Computed values

Crystal  System  Method  Remark  Ligand-uptake reaction energy [eV]
pristine monoclinic ZrO$_2$($\bar{1}$11)  reaction Zr(HCOO)* + HCOOH(g) → Zr(HCOO)2* + H* (on O) at a top Zr atom (originally bonded to 6 O), 1.33 nm² cell  rev-vdW-DF2//r²SCAN+rVV10  not checked against measurements; a state may be metastable  -1.66
a-HfO$_2$ surface, F surface density 6.7 nm⁻²  reaction Hf* + F* + H(Me2amd)(g) → Hf(Me2amd)* + HF(g) (Me2amd = N,N'-dimethylacetamidinate) at a top Hf atom (originally bonded to 5 F and 1 O), 1.19 nm² cell  HSE06-D3(BJ)//r²SCAN+rVV10  not checked against measurements; one patch of a glass that a learned potential made; the surface is metastable, as it has a lower form  -0.11
GaN(0001), with three F for every four top Ga atoms  reaction Ga* + F* + HCl(g) → GaCl* + HF(g) at a top Ga atom (originally bonded to 3 N and 3 F), 1.40 nm² cell  rev-vdW-DF2//r²SCAN+rVV10  not checked against measurements; the polar slab has an unscreened field  -0.47
LaF3(0001)  reaction La(CH3)2* + F* + Al(CH3)3(g) → La(CH3)3* + AlF(CH3)2(g) at a top La atom (originally bonded to 9 F), 1.33 nm² cell  ωB97M-V//r²SCAN+rVV10  not checked against measurements  1.32